Computed values

| compound | case | method | remark | per-cell infrared absorption intensity summed over x and y in the surface plane [km/mol] |
|---|---|---|---|---|
| low-cristobalite SiO2(101) (single-silanol coverage: 4.9 nm⁻²) | band of the twist of CH2 bonded to C and N (mixed with the rock of CH3 bonded to C; wag of CH2 bonded to C and N; 6 modes per cell) at the reacting site after the step O-H* + Hf(NEt2)4 → O-Hf(NEt2)3* + HNEt2, slab model with a cell area of 1.6 nm² | GGA-PBEsol | not checked against measurements; the product may have lower forms; rough, from few k-points | 37 |